Simulation summary

With r2SCAN meta-GGA, we obtain for Os on Hf's site in monoclinic HfO2 (P21/c) (net spin 1 μB at charge -3 and 0 μB at charge -4, in a metastable form at charge -3) (remark: one charge is never the lowest (negative U); the host also self-traps holes; such barriers missed their lab check, and real ones can be far lower) a classical hole capture barrier at charge -4 from the configuration coordinate diagram of 2.21 eV and a hole capture barrier from Marcus theory (initial charge state -4) of 1.98 eV.
Calculations on N-site Sb (Sb_N) in β-Si3N4 (P6_3/m, #176) (3-fold Si-coordinated N site, mean distance 1.74 Å, total magnetic moment 1 μB for q = +3 and 0 μB for q = +2, metastable configuration for q = +2) with HSE06 hybrid DFT (remark: it has rearranged away from the named sites; such barriers missed their lab check, and real ones can be far lower) yield a classical hole capture barrier at charge +2 from the configuration coordinate diagram of 0.02 eV and a hole capture barrier from Marcus theory (initial charge state +2) of 0.03 eV.